HSE06 ΔSCF on r2SCAN+rVV10 geometries run on amorphous SiO2 surface at a coverage of 4.1 OH per nm², surface Si atom (bonded to 3 O, and to O of the adsorbate; 1.8 Å below the adsorbate-free surface's top heavy atom) beside the adsorbed product of the step OH* + CF3COOH → O2CCF3* + H2O, coverage 0.69 × 10¹⁴ cm⁻² (remark: its lab check passed, but had no case like this; one small patch, and a learned potential made the glass; the surface is metastable, as it has a lower form; the product may have lower forms) finished: E_B(Si 2p3/2) (adsorbate-free surface E_vac = 0, calibrated to one experimental line) = 109.39 eV, Si 2p3/2 CLS relative to the substrate component = 0.48 eV
r²SCAN run on GaP, Ru in an interstitial position (Ru_{i}) finished: r_min(Ru–Ga), charge state q = +2 = 2.52 Å, r_min(Ru–Ga), charge state q = +1 = 2.49 Å, r_min(Ru–Ga), charge state q = 0 = 2.47 Å